Simulation summary

We ran r²SCAN on Pt₅HoSi [P4/mmm] and found that its volume is 16.3 Å³ per atom.
We ran diffusion Monte Carlo on cohesion (with LDA's fixed nodes) on dipotassium cyanurate [Cmcm] and found that its cohesive energy by diffusion Monte Carlo is 5.11 eV per atom.
When Pd3Pb2Te2 [Pmmn] is calculated with r2SCAN+rVV10, the energy of formation is -0.39 eV per atom.
We ran r²SCAN on Mn2Fe7 [P-3m1] and found that its largest atomic moment is 3.51 μB, its magnetisation is 2.71 T, its size of the spin polarisation at Fermi level is 64 % and its lead of parallel spins over the best other order is 54 meV per magnetic atom.